Simulation summary

DFT-HSE06 predicts that Ba₂Cd₂Se₃SO₁₆ [No. 1] (remark: doubtful: it includes the strain energy of another functional's geometry) has a ΔE_mix vs. R3̄ BaCdS₂O₈ and R3̄ BaCdSe₂O₈ of 1.932 meV per atom.